DFT-PBE run on ordered Cd₀.₅Zn₀.₅SnO₃ in #146, neutral tin vacancy (site 2 of 2), 40-atom simulation cell, with respect to the elemental phases finished: formation energy = 9.5 eV
MACE-MPA-0+D3(BJ) (machine-learned potential) run on Bi1 In2 Sb1 in #160, neutral antisite antimony on the bismuth sublattice, in-plane biaxial strain of +0.8%, (0001) orientation (pseudocubic {111}), 28-atom simulation cell, elemental phases as reference finished: formation energy = -0.3 eV
DFT-PBEsol run on rock-salt RbBr in Fm-3m, neutral H interstitial, 32-atom cell, Br-rich finished: formation energy = 2.2 eV
DFT-PBE run on Ag5 O6 Pb1 Sn1 in #149, neutral lead self-interstitial, 26-atom simulation cell, with respect to the elemental phases finished: formation energy = 1.2 eV
LAK run on As1 Ni1 Rh1 in #129, neutral antisite arsenic on the rhodium sublattice, 24-atom simulation cell, with respect to the elemental phases (remark: doubtful: it includes the strain energy of another functional's geometry) finished: formation energy = 4.1 eV
DFT-r2SCAN run on YScSiO5 in C2, neutral O vacancy (site 9 of 10), 32-atom cell, from the pure elements finished: formation energy = 6.2 eV
PBE+D3(BJ) run on ScNbS2Se2 in P3m1, neutral S interstitial, 24-atom cell, from the pure elements finished: formation energy = -1.3 eV
PET-OMAD-S (machine-learned potential) run on C1 Ge1 Si2 in #160, neutral germanium vacancy, 28-atom simulation cell, with respect to the elemental phases finished: formation energy = -0.8 eV